[r²SCAN+U] Ba2CoInO5 in P21, at 300 K: median speed (heat carriers along the worst direction) = 1.6 km/s, median lifetime (heat carriers along the worst direction) = 16 ps
[r²SCAN+rVV10] AcBrClF in R3m, no. 160, temperature: 300 K: median speed (heat carriers along the worst direction) = 0.91 km/s, median lifetime (heat carriers along the worst direction) = 24 ps